Calculated properties

Crystal	Space group	System	Method	Remark	Formation enthalpy [eV atom⁻¹]	lab value
HgGd2CaO5	I4/mcm, #140	-	PBE+U	-	-2.7	-
SnS2	Fd-3m	-	PBE+D3(BJ)	-	-0.5	SnS2 (berndtite, P-3m1): formation enthalpy = -40 kcal/mol
Sn3Pd3Cu2Au4	P3m1, #156	-	r2SCAN	-	0.0	-
AuBi2	P6/mmm	-	SevenNet-l3i5 (machine-learned potential)	-	0.2	-
Sn2CuAu	C2/m, #12	-	PET-OMAD-S (machine-learned potential)	-	-0.1	-
Ga2FeRu3V2	Pn-3m, #224	-	PBE	-	-0.4	-
InSbSe2Te	R3m, #160	-	LDA	doubtful: it includes the strain energy of another functional's geometry	-0.3	-
NiPtSi2	Pm, #6	-	PBE	doubtful: it includes the strain energy of another functional's geometry	-0.6	-
Zn2SrCO	P3m1, #156	-	SevenNet-l3i5 (machine-learned potential)	-	-0.5	-
SnRu4Si3	R3, #146	-	PBE	-	-0.4	-
CdGeCS	Pmm2, #25	-	rev-vdW-DF2	-	0.3	-
Mo4W2TaNb	R-3m, #166	-	PET-OMat-S (machine-learned potential)	-	-0.1	-
AgHP2O6	R32	-	PBE+D3(BJ)	-	-0.8	-
CsCl-type ZrIr	-	-	PBE	-	-0.8	-
Sn5C4Ge	Imm2, #44	-	PBEsol	-	0.7	-
Cr2ZrN3	I4/mmm, #139	-	PET-OMat-S (machine-learned potential)	not the ground state	-0.8	-
Y2GeSiO7	Pm, #6	-	PBEsol	doubtful: it includes the strain energy of another functional's geometry	-3.0	-
BiSb5Te6	P3m1, #156	-	LDA	doubtful: it includes the strain energy of another functional's geometry	-0.1	-
TaMoS4	P-6m2	-	LDA	-	-1.3	-
ZrSiO4	P2_1, #4	-	TPSS	doubtful: it includes the strain energy of another functional's geometry	-3.0	ZrSiO4 (zircon, I41/amd): formation enthalpy = -2033.4 kJ/mol (298 K)
cubic perovskite TiSrO3	-	starting symmetry: Pmmm	LDA	-	-3.6	formation enthalpy = -400.9 kcal/mol, or -3.477 eV/atom (298 K)
Zn2HgCd3S6	P3m1, #156	-	PET-MAD-S 1.6 (machine-learned potential)	-	-0.8	-
NbHf2Mg	Pmm2, #25	-	SevenNet-0 (machine-learned potential)	-	0.2	-
SnSiO4	Cmmm	-	revTPSS	doubtful: it includes the strain energy of another functional's geometry	-2.1	-